- Ga₂Al₆N₆AsP [Cm, #8], +2% uniaxial strain along [100]: SOGGA atomic volume 13 A^3/atom
- Fe2Mn [P-3m1]: HSE06 hybrid DFT density of states within about 0.2 eV of the Fermi energy 0.455 states/eV per atom, spin polarisation of the electronic states near the Fermi level -60.58 %, largest local magnetic moment (spin contribution) 3.576 Bohr magnetons